DFT results

an isolated pair of neutral Ni atoms, lowest electronic state found, relative to the separate atoms | scalar-relativistic LDA (remark: not checked against measurements) | interatomic potential at 2 Å: -3.769 eV
the second intermediate in the aqueous cleavage of the Si-O bond of SiH(OSiH3)2-OSiH3 (a cluster model of hydrogen silsesquioxane) by water, 3 further explicit waters, in pure water, associative path; at this point: adduct | ωB97M-V/SMD//B3LYP-D4 | Si(central)–O(leaving) Wiberg index: 0.49 | IAO net charge q(Si) of the central atom: 1.62 e | IAO atomic charge on the departing O atom: -0.98 e
O-site N dopant in amorphous InGaZnO (In/Ga/Zn = 2/3/1), at an O site originally bonded to Ga at 1.84 Å, Ga at 1.85 Å, In at 2.16 Å, Fermi level at the conduction band minimum, against ½N2 and ½O2 | HISS (remark: a learned potential made the glass; not checked against measurements, and a related check on crystals missed; a single hole may be bound too weakly; one site in one model) | E_form, charge state 0: 4.68 eV
Cu(111) with Cr in a quarter of its top layer | RPBE (remark: the added element's arrangement is assumed) | workfunction: 4.41 eV
(In, Sb) co-doped anatase TiO2 (1 In_Ti + 1 Sb_Ti in 8 f.u.), lowest arrangement found, stress-free, space group P1, the ideal anatase cell's axes a ≤ b | r2SCAN+rVV10 (remark: this method missed its lab check; the cell is polar, so this may be a frozen ferroelectric's response) | a-axis soft-mode frequency: 61 1/cm | wavenumber of the soft transverse optical phonon polarised along b: 51 1/cm | frequency of the c-polarised soft phonon: 346 1/cm | soft-mode fraction of the ionic dielectric constant along a: 0.12 | soft-mode share of the b-axis lattice permittivity: 0.28 | relative contribution of the soft mode to the lattice dielectric constant along c: 0.18
gas-phase silylation reaction SiH2Cl2 + SiHCl3 → SiHCl2SiCl3 + H2 | r2SCAN-D4//ωB97X-D3(BJ) (remark: not checked against measurements) | Δ_rH(298 K): 9.5 kJ mol⁻¹
α-cristobalite SiO2(101) with 4.9 single silanols per nm², band of the torsion of OH bonded to Si (one mode per cell) at the reacting site before the step O-HfCl3* + H2S → O-HfCl2(SH)* + HCl (earlier: HfCl4 binds at O-H and loses Cl as HCl), 1.6 nm² cell | DFT (PBEsol) (remark: such values missed their lab check in r2SCAN+rVV10) | vibrational frequency in the harmonic approximation: 529 1/cm
gas-phase DI process e⁻ + Ti(SiCl3)Cl3 → 2e⁻ + TiCl3⁺ + SiCl3 | B2GP-PLYP-D3(BJ)//ωB97X-D3(BJ) (remark: not checked against measurements) | thermochemical threshold at 0 K: 10.76 eV
Σ77 (8-23)[11-2] symmetric tilt grain boundary in fcc Ir | r2SCAN meta-GGA | radius of the largest interstitial hole, to the nearest nucleus: 2.25 angstrom
HfZrO4 (space group Pc), C on O's site next to Sr on Hf's site, polar orthorhombic phase, Hf and Zr in alternate (001) planes, charge +4, at a 3-fold site of O, C1 symmetry, local vibrational mode: the 5th highest of 5, mostly of atoms other than the defect's C | r2SCAN meta-GGA (remark: its lab check passed, but had no case like this; the structure changed as it relaxed; may lie within the host's longitudinal optical band) | ¹²C→¹³C isotope shift of the harmonic frequency for the defect's C atom: -1.2 1/cm
hydrogenated a-SiC containing 42 atom % H (Si40C44H60 supercell), reaction Si-Si + NH3 → Si-NH2 + H-Si of one molecule with one Si-Si bond, at one 2.21 Å bond picked as typical, with the attacked Si bonded to 1 H, 2 C and 1 Si, and the leaving Si to 3 C and 1 Si at angles of 88°, 100° and 115° to the bond | r2SCAN+rVV10 (remark: the glass is a bond-switching model) | zero-point correction ΔE_ZPE for the intact molecule adjacent to the bond before reaction (vs. isolated molecule and pristine glass): 0.07 eV
freestanding (001)-oriented ZrO2 thin film 6 cation layers thick, cut from the ferroelectric orthorhombic Pca2_1 phase, polar axis c, at -3% biaxial strain, bare, faces named by its polarization as cut | one-shot HSE06 on r2SCAN+rVV10 orbitals and geometries (remark: not checked against measurements; the film left that phase as it relaxed, and what it became depends on the search; the k-mesh can miss a band edge) | ionization potential E_vac − E_VBM at the positively polarized surface: 8.56 eV | VBM depth below the vacuum level of the negative polar face: 8.56 eV | EA of the positively polarized surface: 3.27 eV | electron affinity χ of the negatively poled surface: 3.27 eV | calculated E_gap (counting any surface states): 5.29 eV
substitutional P on one Si site 4.4 Å below the Si-terminated (112) surface of tetragonal WSi2 | BEEF-vdW on rescaled rev-vdW-DF2 geometries (remark: the same calculation in rev-vdW-DF2 missed its lab check on pure metals) | substitutional impurity formation energy (μ_P set by gaseous PH3 minus 3/2 H2, μ_Si by bulk solid Si): -0.08 eV
a-InGaZnO4, Ga atom (bonded to 5 O at 1.86 to 2.24 Å), defect-free, quenched sample 6 | r2SCAN meta-GGA (remark: such values missed their lab check; a learned potential made the glass) | ⁷¹Ga quadrupolar coupling constant C_Q: -21.9 MHz | asymmetry η_Q of the quadrupole coupling tensor: 0.26
isolated neutral Cu–Cu diatomic system, lowest electronic state found, classical scattering by the repulsive part of the potential, by centre-of-mass energy | scalar-relativistic LDA (remark: not checked against measurements) | diffusion cross-section Q⁽¹⁾ at E = 100 eV: 3.43 Å² | diffusion cross-section Q⁽¹⁾ at E = 300 eV: 2.16 Å² | diffusion cross-section Q⁽¹⁾ at E = 1000 eV: 1.14 Å² | diffusion cross-section Q⁽¹⁾ at E = 3000 eV: 0.588 Å²
gaseous GeMe(OH)2, name: dihydroxo(methyl)germanium | ωB97X-D3(BJ) | zero-point energy: 1.727 eV
SiH3SiH(ads) → SiH3(ads) + SiH(ads) on mixed-terminated (Co/Si) CoSi(100) | optB88-vdW//rev-vdW-DF2 (remark: the same calculation in rev-vdW-DF2 missed its lab check) | forward activation barrier from the adsorbed reactant: 0.37 eV
a-TiO2 slab with 4.1 surface OH per nm², reaction MoCl5 → MoCl4* + Cl* at a full inhibitor layer of aniline (bound by aniline + OH* → C6H6N* + H2O; 2.7 per nm²), less one molecule per cell,, 1.46 nm² cell | r2SCAN+rVV10 (remark: one patch of a glass that a learned potential made) | reacting Mo-O distance at the transition state: 2.54 angstrom | reacting Cl-Ti distance at the transition state: 2.55 angstrom | reacting Mo-Cl distance at the transition state: 2.48 angstrom | reacting O-Ti distance at the transition state: 1.82 angstrom
clean W(110), C atom (bonded to 2 N, and to 3 W of the surface) of intact adsorbed 1,3-dimethylimidazol-2-ylidene, coverage 0.88 per nm² | RPBE ΔSCF on r2SCAN+rVV10 geometries (remark: its lab check passed, but had no case like this) | Fermi-referenced C 1s XPS binding energy calibrated to a single measured peak: 284.96 eV
GaCu2Sr (space group R-3m, #166), r2SCAN structure | DFT (PBEsol) | G/A (ballistic) across (0001): 0.279 ×10¹⁵ S/m² | G/A (ballistic) across (10-10): 0.729 ×10¹⁵ S/m² | G/A (ballistic) across (11-20): 0.715 ×10¹⁵ S/m² | G/A (ballistic) across (10-11): 0.717 ×10¹⁵ S/m²
diffusion of subsurface O toward the Al(111) surface, 2.0 O atoms/nm², from its most stable site up to 2.15 Å deep to that on the surface | RPBE on rescaled rev-vdW-DF2 geometries | zero-point-exclusive overall barrier height: 1.02 eV
amorphous In-Ga-Zn oxide (In:Ga:Zn = 1:1:2), O atom (bonded to 1 Ga and 2 Zn; 3.32 Å from the defect) at an O vacancy (charge 0; the missing O was bonded to 2 In and 2 Zn; nearest metals Zn at 1.7 Å, In at 1.7 Å, In at 2.3 Å, Zn at 3.0 Å and Ga at 3.5 Å) | r2SCAN meta-GGA (remark: not checked against measurements; a learned potential made the glass; the structure isn't a minimum in HSE06; with the core hole its sign may differ) | initial-state ΔBE(O 1s) vs. the O mean in the defect-free film: 0.15 eV | initial-state contribution to the O 1s binding energy shift, referenced to the same atom with no defect present: 0.18 eV
WC-type TaN, Mg substituting for Ta | DFT (PBEsol) (remark: not checked against measurements) | relaxation volume: -0.3 Å^3 | on-site magnetic moment of the solute: 0.0 μ_B | defect-induced magnetic moment change ΔM: 0.0 μ_B | slope of the defect formation energy versus biaxial strain in the (001) plane (tensile positive): -51 meV/% | slope of defect formation energy vs. axial tensile strain, uniaxial stress in the [100] direction: -18 meV/%
Al3Ni5 (space group Cmmm, #65), Al monovacancy, with the a axis shorter than b | r2SCAN meta-GGA (remark: not checked against measurements) | ΔV_m (c axis): 1.3 Å^3 | Vineyard prefactor of the jump rate, c-axis hop: 31 THz | unstable-mode frequency (magnitude) at the saddle point for diffusion along [001]: 2.5 THz
SiBr4 adsorbed on β-Si3N4(0001) with 6.0 NH2 and 6.0 NH per nm², coverage 0.67 per nm², intact | rev-vdW-DF2//r2SCAN+rVV10 (remark: not checked against measurements) | E_ads (negative for stable adsorption): -0.37 eV
CoSi2 (space group Fm-3m, #225), H atoms dispersed at random in the lattice interstices, 12.1 per 100 lattice sites, atoms at rest, averaged over directions | r2SCAN + Kubo-Greenwood on PBEsol geometries (remark: not checked against measurements; not fully relaxed) | residual resistivity ρ_0: 16.0 μΩ-cm | residual electrical resistivity normalized by defect concentration: 1.3 μΩ cm per % of sites
clean Ru(0001), C atom (bonded to 2 H, O and C; one of 4 alike) of intact adsorbed Si(OEt)4, coverage 0.99 per nm² | r2SCAN ΔSCF on r2SCAN+rVV10 geometries (remark: its lab check passed, but had no case like this; the hole is probably overscreened in this small cell) | Fermi-referenced C 1s XPS binding energy calibrated to a single measured peak: 286.87 eV
bare monoclinic HfO2(001), Cl atom (in Cl3Ti; bonded to Ti, and to 2 Hf of the surface) of reacted TiCl4 (split into Cl3Ti (on Hf and O) and Cl (on Hf)), coverage 0.95 per nm² | PBEsol ΔSCF on r2SCAN+rVV10 geometries (remark: its lab check passed, but had no case like this; the surface is metastable, as it has a lower form; other products may be lower) | Cl 2p3/2 core-electron binding energy (CEBE) from the adsorbate-free substrate's vacuum level on a scale anchored to one measured line: 205.44 eV
V5Si3 (space group I4/mcm, #140), r2SCAN structure | LAK + Boltzmann transport with a constant mean free path (remark: not checked against measurements) | orbital MR (B ⊥ I, Bλ = 100 T nm, three-axis average): 4.9 % | orbital MR (B ⊥ I, Bλ = 1000 T nm, three-axis average): 92 % | orbital contribution to the longitudinal magnetoresistance at Bλ = 100 T nm, averaged over x, y and z: 2.1 % | orbital contribution to the longitudinal magnetoresistance at Bλ = 1000 T nm, averaged over x, y and z: 29 %
ordinary silicon-silicon bond near the boundary between nitridated SiO2 and the Si(001) surface, 1.2 Å into the Si from interface 1, total charge 0, reaction: Si-Si + HCl → Si-Cl + H-Si | HSE06 hybrid DFT (remark: one path at one site in one model; a route with other bond changes is lower; more than one step, with one saddle converged; not checked against measurements) | forward energy barrier: 1.81 eV | reverse activation energy: 1.73 eV
an isolated pair of neutral Se and Sr atoms, lowest electronic state found, head-on collision, by centre-of-mass energy | scalar-relativistic MP2 (remark: not checked against measurements; less sure, as one determinant describes the pair poorly) | internuclear separation at closest approach for E = 30 eV: 1.445 angstrom
the gas-phase dissociation MoHF2⁺ → MoHF⁺ + F | ωB97M-V//ωB97X-D3(BJ) (remark: not checked against measurements) | reaction energy for dissociation at 0 K: 4.79 eV